| Crystal | System | Method | Remark | Result |
|---|---|---|---|---|
| formation of RhHCl2(PF3) from RhCl(PF3) and HCl by gas-phase oxidative addition | - | CCSD(T)//ωB97X-D3(BJ) | the same calculation in ωB97M-V missed its lab check on transition metals' reaction enthalpies | reaction enthalpy at 298 K -133.1 kJ/mol |
| the gas-phase reaction Co(tmeda)Cl2 → Co(tmeda)Cl + Cl | tmeda: tetramethylethylenediamine | ωB97M-V//PBE0-D3(BJ) | not checked against measurements | reaction enthalpy at 298 K 418.0 kJ/mol |
| abstraction reaction AlH(CH3)2 + NH2 → Al(CH3)2 + NH3 in the gas phase | - | CCSD(T)//ωB97X-D3(BJ) | - | reaction enthalpy at 298 K -88.9 kJ/mol |
| the gas-phase ligand exchange Mo(CH2CHCH2)Cp(CO)2 + AlH3 → MoHCp(CO)2 + AlH2(CH2CHCH2) | - | r²SCAN-D4//ωB97X-D3(BJ) | not checked against measurements | reaction enthalpy at 298 K 117.5 kJ/mol |
| the gas-phase reaction Co(iPr-dad)2 → Co(iPr-dad) + iPr-dad | iPr-dad: 1,4-diisopropyl-1,4-diazabutadiene | r²SCAN-D4//PBE0-D3(BJ) | not checked against measurements; a ground state's spin is unsure | reaction enthalpy at 298 K 335.3 kJ/mol |
| gas-phase reaction RuHF4 → RuF3 + HF | - | ωB97M-V//PBE0-D3(BJ) | not checked against measurements | reaction enthalpy at 298 K -29.8 kJ/mol; Gibbs energy of reaction at 298 K and 1 bar -77 kJ/mol; Gibbs energy of reaction at 500 K and 1 bar -109 kJ/mol; Gibbs energy of reaction at 700 K and 1 bar -140 kJ/mol |
| gas-phase reaction Al(N(CH3)2)2(Me-amd) → Al(N(CH3)2)2 + Me-amd | Me-amd: N,N'-dimethylacetamidinate | r²SCAN+rVV10//PBE0-D3(BJ) | not checked against measurements | reaction enthalpy at 298 K 461.3 kJ/mol |
| gas-phase reaction Ru(acac)2(CO)2 → Ru(acac)(CO)2 + acac | acac: acetylacetonate | PBE0-D3(BJ) | not checked against measurements | reaction enthalpy at 298 K 295.5 kJ/mol; reaction entropy at 298 K and 1 bar 227 J/(mol K) |
| gas-phase abstraction Al(CH3CH(CH3)O)(CH3)2 + OH → Al(CH3C(CH3)O)(CH3)2 + H2O | - | PBE0-D3(BJ)//ωB97X-D3(BJ) | - | reaction enthalpy at 298 K -111.2 kJ/mol |
| the gas-phase reaction AlH2F → AlH + HF | - | ωB97M-V//PBE0-D3(BJ) | this method missed its lab check | reaction enthalpy at 298 K 294.7 kJ/mol |
| gas-phase reaction Ru(allyl)2(cod) + H2 → Ru(allyl)H(cod) + propene | cod: 1,5-cyclooctadiene | PBE0-D3(BJ) | not checked against measurements; a species has a lower, rearranged form | reaction enthalpy at 298 K 50.1 kJ/mol; reaction entropy at 298 K and 1 bar 102 J/(mol K) |
| gas-phase reaction SiCl3OH → SiCl3O + H | - | rev-vdW-DF2//PBE0-D3(BJ) | not checked against measurements | reaction enthalpy at 298 K 499.9 kJ/mol |